DFT (PBEsol) gives rhombohedral In2NAs in R3m a density of states within about 0.2 eV of the Fermi level of 0.186 states/eV per atom and a mean Fermi velocity of 3.812 10⁵ m/s.

DFT (PBEsol) predicts that a sheet of CuSnO2 in P4mm (1 layer) (remark: doubtful) has a density of states within about 0.2 eV of the Fermi level of 0.279 states/eV per atom.

DFT (PBEsol) gives L10 NiFe in P4/mmm a density of states within about 0.2 eV of the Fermi level of 0.644 states/eV per atom, a mean Fermi velocity of 4.593 10⁵ m/s, a spin polarisation near the Fermi level of -45.97 % and a largest spin moment on one atom of 2.624 μB. In experiments on Fe0.5Ni0.5 (alloy, Fm-3m), the ordered moment is 2.6 μB (for Fe, neutron diffraction and magnetometry).

DFT (PBEsol) gives tetragonal ordered Ti0.5Zr0.5N in P4/mmm a density of states within about 0.2 eV of the Fermi level of 0.401 states/eV per atom and a mean Fermi velocity of 7.531 10⁵ m/s.

revPBE+D3(BJ) gives a (100) slab of tetragonal SrAg2As2 in P4/nmm (8.8 Å thin film) a density of states within about 0.2 eV of the Fermi level of 0.396 states/eV per atom.

DFT (PBEsol) gives a (001) slab of monoclinic IrPtSi2 in P2_1/m (18.1 Å thin film) a density of states within about 0.2 eV of the Fermi level of 0.230 states/eV per atom.

DFT-LDA predicts that hexagonal NbOSe in P6_3mc has a density of states within about 0.2 eV of the Fermi level of 1.194 states/eV per atom.

DFT (PBE) gives a slab cut parallel to the (101) plane of MoNi (around 11 Å thick, {111} surface in the parent cubic setting, substitutional Pt on the outermost Ni sites) a density of states within about 0.2 eV of the Fermi level of 1.048 states/eV per atom.

DFT (PBE) gives monoclinic TiWNi4 in C2/m a density of states within about 0.2 eV of the Fermi level of 0.637 states/eV per atom.

DFT-LDA gives a (110) slab of B2 IrAl (19.0 Å thin film) a density of states within about 0.2 eV of the Fermi level of 0.240 states/eV per atom.

DFT (PBE) gives a (10-10) slab of trigonal Ti2NCl in P-3m1 (5.3 Å thin film) (remark: doubtful) a density of states within about 0.2 eV of the Fermi level of 0.432 states/eV per atom.

DFT (PBEsol) gives FeB-type HfSi in Pnma a density of states within about 0.2 eV of the Fermi level of 0.227 states/eV per atom.

DFT-LDA gives Ga2NP in P3m1 a density of states within about 0.2 eV of the Fermi level of 0.088 states/eV per atom.

AM05 gives a (100) slab of monoclinic Ta2WMo2 in C2/m (13.0 Å thin film) a density of states within about 0.2 eV of the Fermi level of 0.683 states/eV per atom.

r2SCAN meta-GGA gives Sn2PbSi in P21/m a density of states within about 0.2 eV of the Fermi level of 0.070 states/eV per atom.

DFT-LDA gives a slab cut parallel to the (001) plane of MoCo2B4 (ca. 12 Å thick, outermost cobalt exchanged for iron) a density of states within about 0.2 eV of the Fermi level of 0.423 states/eV per atom, a spin polarisation near the Fermi level of -20.14 % and a largest spin moment on one atom of 1.224 μB.